First-principles data

hydroxylated (11̄02)-oriented α-Al₂O₃ slab with 4.1 singly coordinated and 4.1 bridging OH groups per nm², surface Al atom (bonded to 5 O, and to N of the adsorbate; 1.6 Å below the adsorbate-free surface's top heavy atom) beside intact adsorbed pyridine, coverage 0.82 per nm²; PBEsol ΔSCF on r²SCAN+rVV10 geometries (remark: its calibration, in a metal, may not carry over); Al 2p3/2 BE (vs. E_vac of the adsorbate-free surface, one-point calibration to experiment) 78.78 eV
bare Al(111), surface Al atom (bonded to 8 Al, and to Si of the adsorbate; 0.1 Å above the adsorbate-free surface's top heavy atom; one of 2 alike) beside the adsorbed product of the step SiH2Cl* → SiH2* + Cl* (earlier: SiH2Cl2 dissociates at its bond to Cl), coverage 0.91 per nm²; PBEsol ΔSCF on r²SCAN+rVV10 geometries (remark: its lab check passed, but had no case like this; the product may have lower forms); Al 2p3/2 BE (vs. EF, one-point calibration to experiment) 72.59 eV; XPS chemical shift of Al 2p3/2 from the substrate component -0.06 eV
(0001)-oriented AlN with three-quarters of a monolayer of fluorine atoms, referenced to the topmost aluminum layer, surface Al atom (bonded to F and 3 N; 1.7 Å below the adsorbate-free surface's top heavy atom) beside intact adsorbed HBr, coverage 1.00 per nm²; PBEsol ΔSCF on r²SCAN+rVV10 geometries (remark: its lab check passed, but had no case like this; the slab has an unscreened polarization field; the slab's own field lowers the top's lines by roughly 0.55 eV against the substrate's; its calibration, in a metal, may not carry over; at best metastable, as a reacted form is lower; a bond of the surface opens); Al 2p3/2 BE (vs. E_vac of the adsorbate-free surface, one-point calibration to experiment) 79.55 eV